- Ag2ZnGa2S5 in Cm: WC orientationally averaged effective hole mass (harmonic average) 0.785 m_0
- C7H6N2 in P21: SCAN+rVV10 (remark: doubtful) orientationally averaged effective hole mass (harmonic average) 6.847 m_0
- aluminum gallium oxide (AlGaO3) in C2/c, monoclinic, (001)-plane biaxial strain: -0.8%: r2SCAN orientationally averaged effective hole mass (harmonic average) 1.983 m_0, elastic strain energy 1.587 meV atom⁻¹, mean in-plane normal stress in the tension-positive convention -2.958 GPa
- cristobalite-type germania in P4_12_12, tetragonal, (100)-plane biaxial strain: +2.4%: AK13 orientationally averaged effective hole mass (harmonic average) 3.612 m_0